Formula  System  Functional  Remark  Stable charge across the gap of GaAs [e]
As dangling bond (backed by two Ga) with added SH near the interface of Al2O3 on As-terminated GaAs(001)  top interface Al2O3/GaAs(001) with As termination, no. 1, 0.7 Å on the GaAs side  r²SCAN  one site in one model; shallow levels aren't counted; a lower structure may be missing; the passivant doesn't stay bonded at the defect; the defect moves or rebonds away from this site  0.00